At the HSEsol level, PdIBr in Pmn21 shows an E_form of -0.43 eV per atom.
At the r²SCAN level, Re₃Ta₃Si₂B in No. 189 shows a calculated band gap E_g of 0.00 eV.
At the r²SCAN level, nickelphosphide (trinickel phosphide) shows a net spin moment of 0.00 μB/atom.
At the r²SCAN level, GaMn₂Y₂Ge₃ in No. 119 shows an E_form of -0.63 eV per atom.
At the r2SCAN+U level, MnAgF₃ in No. 62 shows a max. atomic moment of 4.26 μB, a μ_0M of 0.00 T and a lowest energy among non-FM spin configurations, referenced to FM of -23 meV per magnetic atom.
According to r2SCAN+U, Li2AlRhO4 in Cm (no spin) has an E_form of -2.20 eV per atom.
At the GGA-PBE level, ordered Cs₀.₅K₀.₅I₀.₅Br₀.₅ in No. 59 shows a V/N of 59.0 Å^3/atom.
At the r2SCAN+U level, MoCrF₆ in No. 225 shows a net spin moment of 0.00 μB/atom.
According to GGA-PBE, AgBaSmTe3 in Cmcm (no spin) has a density of 6.41 g/cm3.
According to r2SCAN+rVV10, MoW₂O₂Br₁₁ in No. 1 has a net spin moment of 0.00 μB/atom.
At the GGA-PBE level, MnFeAlB2 in Amm2 shows a density of 5.76 g/cm3, a decomposition energy (negative if stable) of 1 meV atom⁻¹, a crystal binding energy relative to isolated atoms of 5.38 eV per atom and a DOS at the Fermi level of 0.25 per eV per atom.
At the GGA-PBE level, AlCo₂Sc in No. 225 shows a net spin moment of 0.00 μB/atom.